First-principles data

amorphous InGaZnO4, O atom (neighbours Ga at 1.88 Å (which has 5 O), Zn at 1.96 Å (4 O), In at 2.18 Å (5 O); 2.68 Å from the defect) at interstitial H (charge -1; as H on metal; nearest metals In at 1.9 Å, In at 1.9 Å, Ga at 2.8 Å, Ga at 2.8 Å and Zn at 3.2 Å)
functional: r2SCAN meta-GGA
remark: not checked against measurements; a learned potential made the glass; usually not the lowest form at this charge; includes a lasting rearrangement of the glass; without the cell's charged background, about 0.2 eV higher per unit of positive charge; with the core hole its sign may differ
initial-state O 1s binding-energy shift (relative to its element's mean in the defect-free film): -0.75 eV
initial-state O 1s binding-energy shift (relative to the same atom without the defect): -0.42 eV

model SiOCH: methylated a-SiO2, 2.8 Si-CH3 nm⁻², 1.4 OH nm⁻², reaction O-[C4H12NSi]* + RuCp2 → O-Ru(C5H5)* + [C4H12NSi]C5H5 (RuCp2 = bis(cyclopentadienyl)ruthenium) at a full inhibitor layer of bis(dimethylamino)dimethylsilane (bound by SiMe2(NMe2)2 + H* → SiC4H12N* + C2H7N; 0.7 per nm²), slab cell with a surface area of 1.45 nm²
functional: r2SCAN+rVV10
remark: not checked against measurements; one patch of a glass that a learned potential made; the slab may have a lower form
reaction energy (from the separated reactants to the adsorbed products): 2.39 eV
reaction energy (from the separated reactants to the separated products): 3.67 eV

adlayer of Cp on Ru(10-15), lateral cell area: 1.69 nm²
functional: rev-vdW-DF2
remark: not checked against measurements
mean formation energy per adsorbate (0.6 per nm², against CH4(g) and H2(g)): 3.27 eV
mean formation energy per adsorbate (1.2 per nm², against CH4(g) and H2(g)): 3.40 eV
mean formation energy per adsorbate (1.8 per nm², against CH4(g) and H2(g)): 3.45 eV
mean formation energy per adsorbate (2.4 per nm², against CH4(g) and H2(g)): 3.46 eV
mean formation energy per adsorbate (3.0 per nm², against CH4(g) and H2(g)): 3.75 eV
mean formation energy per adsorbate (3.5 per nm², against CH4(g) and H2(g)): 4.10 eV

elemental silicon-I, Nb_i, charge +2, spin 3/2, about Td symmetry, nucleus: Si with 4 Si at 2.35 to 2.36 Å, 4.54 Å from the atom with the most spin, mean of 12 alike
functional: PBEsol on HSE06 geometries
remark: sensitive to the k-mesh; the isotropic part lacks core polarization
isotropic ²⁹Si hyperfine coupling a: -2.85 MHz
axial ²⁹Si hyperfine coupling b (A∥ = a + 2b): 0.22 MHz

Mo(110), with half a layer of O in threefold hollows (2×1), C atom (bonded to 3 H and In; C-In 2.18 Å; one of 2 alike) of intact adsorbed InMe3, coverage 0.89 per nm²
functional: r2SCAN ΔSCF on r2SCAN+rVV10 geometries
remark: not checked against measurements; at best metastable, as a reacted form is lower
core-level C 1s binding-energy shift (relative to C bonded to 3 H and In in gaseous InMe3, after adding the adsorbate-free surface's work function): -1.51 eV
initial-state part of the C 1s shift (relative to C bonded to 3 H and In in gaseous InMe3, after adding the adsorbate-free surface's work function): 0.26 eV
final-state (screening) part of the C 1s shift (relative to C bonded to 3 H and In in gaseous InMe3, after adding the adsorbate-free surface's work function): -1.77 eV

m-hafnium(IV) oxide, Au_i, net spin moment: 1 μB for charge +2, 0 μB for charge +1
functional: DD-r2SCAN
remark: one charge is never the lowest (negative U); the host also self-traps holes; such values missed their lab check
vertical emission energy if radiative (hole capture at charge +1): 0.74 eV
vertical photoionization energy (hole release from charge +2): 4.37 eV